tetragonal Co$_2$ZrSi$_2$ in I4/mmm, Zn$_{Co}$ defect, substitution level 1/10
functional: vdW-DF2
electronic DOS in a window of about ±0.4 eV centered on the Fermi energy: 0.600 states/eV per atom

Mg6Rh2Pt in P-3m1
functional: HSE12
electronic DOS in a window of about ±0.4 eV centered on the Fermi energy: 0.205 states/eV per atom

CuSbTe in P213, Se substituting for Te, 1 in 8
functional: LDA
electronic DOS in a window of about ±0.4 eV centered on the Fermi energy: 0.496 states/eV per atom

monoclinic Ga$_5$Al$_7$ in C2/m, neutral Ga$_{Al}$ defect (next to 7 Al and 5 Ga), supercell size: 36 atoms
functional: PBEsol
electronic DOS in a window of about ±0.4 eV centered on the Fermi energy: 0.426 states/eV per atom

orthorhombic Sr$_2$Co$_3$O$_5$ in Immm
functional: OFR2
electronic DOS in a window of about ±0.4 eV centered on the Fermi energy: 0.655 states/eV per atom
electron spin polarization in an energy window around E$_F$: -61.41 %
max. atomic spin moment m$_s$: 2.219 Bohr magnetons

trigonal Sr$_2$Cu$_3$Al$_6$ in P31m, neutral V$_{Cu}$ defect, supercell size: 33 atoms
functional: r²SCAN+rVV10
electronic DOS in a window of about ±0.4 eV centered on the Fermi energy: 0.409 states/eV per atom

elemental rhodium
functional: WC
electronic DOS in a window of about ±0.4 eV centered on the Fermi energy: 1.421 states/eV per atom

hexagonal CaNi$_6$As$_4$ in P$\bar{6}$m2
functional: AM05
electronic DOS in a window of about ±0.4 eV centered on the Fermi energy: 0.615 states/eV per atom